DFT results

YZnGa in P-6m2, hexagonal; DFT (r2SCAN); λ at the reflectance dip 500 nm; dip reflectivity R_dip 39 %
Y2Pt3Cu in P6_3/mmc, hexagonal; DFT (r2SCAN); λ at the reflectance dip 740 nm; dip reflectivity R_dip 51 %
Ac2IrTe in R-3m, rhombohedral; r2SCAN+rVV10; λ at the reflectance dip 550 nm; dip reflectivity R_dip 31 %
SrAu2Sb2 in P2_1/m, monoclinic; r2SCAN+rVV10; λ at the reflectance dip 630 nm; dip reflectivity R_dip 46 %
Cu2Ag2AuZn2 in C2/m; DFT (r2SCAN); λ at the reflectance dip 420 nm; dip reflectivity R_dip 48 %
CuGeP2 in I-42d; DFT (r2SCAN); λ at the reflectance dip 600 nm; dip reflectivity R_dip 11 %
Mg2Ni3In in P6_3/mmc, hexagonal; DFT (r2SCAN); λ at the reflectance dip 420 nm; dip reflectivity R_dip 47 %
ordered Hf1.5Zr0.5Pd in P4mm, tetragonal; DFT (r2SCAN); λ at the reflectance dip 420 nm; dip reflectivity R_dip 53 %
MgSc5S6 in C2/m, monoclinic; DFT (r2SCAN); λ at the reflectance dip 430 nm; dip reflectivity R_dip 2 %
YTaCo in P4/nmm, tetragonal; DFT (r2SCAN); λ at the reflectance dip 520 nm; dip reflectivity R_dip 44 %
Rh3Te2 in Cmcm, orthorhombic; DFT (r2SCAN); λ at the reflectance dip 550 nm; dip reflectivity R_dip 51 %
Zr4SnC2Bi in P-6m2, hexagonal; DFT (r2SCAN); λ at the reflectance dip 600 nm; dip reflectivity R_dip 47 %